Simulation summary

| compound | space group | system | theory | result |
|---|---|---|---|---|
| CaYPt4Sn2 | P-6m2 | - | r²SCAN+SOC | DOS near E_F (about ±0.2 eV) 0.489 states/eV per atom |
| LaAuZn2Ge | I4mm | (100) facet, film thickness 4.2 Å | TM | DOS near E_F (about ±0.2 eV) 0.795 states/eV per atom |
| Sc3MoN4 | P2/c | (010) facet, film thickness 12.4 Å | DFT (PBEsol) | DOS near E_F (about ±0.2 eV) 0.134 states/eV per atom |
| Ba2CuZn | Amm2 | - | HSE12 | DOS near E_F (about ±0.2 eV) 0.629 states/eV per atom; average Fermi velocity 4.418 10⁵ m/s |
| TaCo3 | P63/mmc | (10-10) facet, film thickness 8.8 Å | HSE06 hybrid DFT | DOS near E_F (about ±0.2 eV) 0.344 states/eV per atom; degree of spin polarisation around E_F -26.88 %; largest atomic spin magnetic moment 1.903 μB |
| V4Rh4Co | I4/mmm | (001) surface, 7.3 Å film | optB88-vdW | DOS near E_F (about ±0.2 eV) 1.397 states/eV per atom |
| Mg6In2N | Fm-3m | (111) facet, film thickness 20.4 Å | r²SCAN+D3(BJ)-ATM+SOC | DOS near E_F (about ±0.2 eV) 0.394 states/eV per atom |
| ReFeP | - | (010) surface slab, roughly 8 Å in thickness, outermost Fe sites occupied by Ru | r2SCAN meta-GGA | DOS near E_F (about ±0.2 eV) 0.785 states/eV per atom |
| Au4CuGa | Cmmm | (010) facet, film thickness 10.9 Å | r2SCAN meta-GGA | DOS near E_F (about ±0.2 eV) 0.310 states/eV per atom |
| CaYZn4 | Immm | - | DFT-LDA | DOS near E_F (about ±0.2 eV) 0.598 states/eV per atom |
| Y3IrAg2 | P-3m1 | - | DFT (PBEsol) | DOS near E_F (about ±0.2 eV) 0.672 states/eV per atom; VRH shear modulus G 36.17 GPa; Young's modulus E in the Hill approximation 96.44 GPa; c11 146.8 GPa; c12 80.33 GPa; c13 65.16 GPa |
| La2FeGe4 | Amm2 | (110) facet, film thickness 7.6 Å | HSE06 hybrid DFT | DOS near E_F (about ±0.2 eV) 0.250 states/eV per atom; degree of spin polarisation around E_F -10.06 %; largest atomic spin magnetic moment 2.809 μB |